First-principles data

compound & symmetry & case & functional & remark & semilocal electron affinity [eV] & semilocal ionisation energy [eV] \\
\hline
(001)-oriented triclinic K$_{2}$SeS$_{4}$ surface & P-1 & - & r2SCAN+rVV10 & - & 3.51 & 4.76 \\
(001)-oriented orthorhombic scandium sesquiselenide surface & Fddd & - & r2SCAN+rVV10 & - & 4.34 & 5.23 \\
(100)-oriented orthorhombic TlIn$_{2}$O$_{3}$(OH)$_{3}$ surface & Pnma & - & r2SCAN+rVV10 & - & 5.44 & 7.31 \\
Ba8Zr3TiSe2S14 & P4mm & (100) surface & r2SCAN+rVV10 & about 0.9 eV less on a face of like energy; a learned potential puts a cut that couldn't be used 0.07 J/m² lower; the crystal distorts in a learned potential & 5.11 & 5.60 \\